First-principles data

We ran r2SCAN+rVV10 on amorphous La0.54Hf0.46O1.37N0.24 (remark: a learned potential made the glass; this method failed its lab check; its conductivities tend to be low) and found that its Allen-Feldman thermal conductivity (100 K) is 0.416 W/(m K), its Allen-Feldman thermal conductivity (150 K) is 0.549 W/(m K), its Allen-Feldman thermal conductivity (200 K) is 0.642 W/(m K), its Allen-Feldman thermal conductivity (250 K) is 0.705 W/(m K), its Allen-Feldman thermal conductivity (400 K) is 0.801 W/(m K) and its Allen-Feldman thermal conductivity (500 K) is 0.828 W/(m K).
We ran r2SCAN+rVV10 on amorphous Si0.7Al0.13Zr0.09Y0.08O0.99N0.61 (remark: a learned potential made the glass; this method failed its lab check; its conductivities tend to be low) and found that its Allen-Feldman thermal conductivity (100 K) is 0.424 W/(m K), its Allen-Feldman thermal conductivity (150 K) is 0.635 W/(m K), its Allen-Feldman thermal conductivity (200 K) is 0.792 W/(m K), its Allen-Feldman thermal conductivity (250 K) is 0.908 W/(m K), its Allen-Feldman thermal conductivity (400 K) is 1.11 W/(m K) and its Allen-Feldman thermal conductivity (500 K) is 1.19 W/(m K).